Simulation summary

At the r²SCAN level, ScTi₂Al₅ (space group I4/mmm) shows an optical dielectric constant (real part, 633 nm) of -2.0 and an Im(ε) at 633 nm of 23.
According to r²SCAN, MgRh4Ge6 (space group I-42m) has an optical dielectric constant (real part, 633 nm) of 13 and an Im(ε) at 633 nm of 16.
According to r²SCAN, VCrP₂ (space group P3̄m1) has an optical dielectric constant (real part, 633 nm) of 2.4 and an Im(ε) at 633 nm of 17.
According to r²SCAN, Ni₇SnSb₂ (space group I4/mmm) has an optical dielectric constant (real part, 633 nm) of -11 and an Im(ε) at 633 nm of 16.
At the r²SCAN level, Mg2Cu3Ge (space group R-3m) shows an optical dielectric constant (real part, 633 nm) of -20 and an Im(ε) at 633 nm of 21.
At the r²SCAN level, La2Ni3CuGa4 (space group P-4m2) shows an optical dielectric constant (real part, 633 nm) of -7.3 and an Im(ε) at 633 nm of 14.
According to r²SCAN, Sc₂RuGeSi (space group C2/m) has an optical dielectric constant (real part, 633 nm) of 5.5 and an Im(ε) at 633 nm of 18.
According to r²SCAN, Sr₃Pt₄Ga₄ (space group I4̄3m) has an optical dielectric constant (real part, 633 nm) of -3.0 and an Im(ε) at 633 nm of 10.
At the r²SCAN level, MgCu₂Ag (space group Pmmn) shows an optical dielectric constant (real part, 633 nm) of -20 and an Im(ε) at 633 nm of 5.6.
According to r²SCAN, YAg8Ga4 (space group I4/mmm) has an optical dielectric constant (real part, 633 nm) of -16 and an Im(ε) at 633 nm of 21.
According to r2SCAN+rVV10, Y₅GeBi₄ (space group I4/m) has an optical dielectric constant (real part, 633 nm) of 5.0 and an Im(ε) at 633 nm of 8.9.
According to r²SCAN, SrCaAu4 (space group Immm) has an optical dielectric constant (real part, 633 nm) of -3.2 and an Im(ε) at 633 nm of 13.
At the r²SCAN level, Nb₅Si₃ (space group I4/mcm) shows an optical dielectric constant (real part, 633 nm) of 1.2 and an Im(ε) at 633 nm of 25.
At the r²SCAN level, PdAu2 (space group R-3m) shows an optical dielectric constant (real part, 633 nm) of -10 and an Im(ε) at 633 nm of 15.
According to r²SCAN, Zr₂IrPd (space group Amm2) has an optical dielectric constant (real part, 633 nm) of 2.1 and an Im(ε) at 633 nm of 22.